Q: What does GGA-PBEsol give for Au3Bi2 (P-3m1)?
A: The lowest optical phonon at the zone centre (negative if imaginary) is 52.61 cm⁻¹.

Task: estimate the WC result for EuSrAsI (R3m) (+2.25% shear strain between [1-100] and [0001]).
Answer: net moment 1.75 μB per atom

Q: What does PET-OMat-S (machine-learned potential) give for Ru7Co (Amm2, #38)?
A: The bulk modulus is 280 GPa.

Q: What does r2SCAN meta-GGA give for a two-dimensional structure of SnPtSe4?
A: The ionization potential is 5.75 eV.

Task: estimate the GFN1-xTB (tight binding) result for ordered Sn0.2Si0.8C (P3m1, #156) (remark: without LO-TO splitting).
Answer: top optical phonon 876 cm⁻¹

Task: estimate the DFT-LDA result for NiIn3 (P63/mmc, #194).
Answer: volume 22.1 Å³ per atom

Q: What does GGA-PBEsol give for La2ScInO6 (P21/c, #14) ((001) biaxial strain, ε_∥ = +2.4%, ε_⊥ = 0)?
A: The mean electron mass is 0.56 electron masses.

Q: What does r2SCAN meta-GGA give for berlinite (AlPO4) (P3121, #152) (remark: doubtful)?
A: The hole mass (harmonic mean over directions) is 3.863 m_e.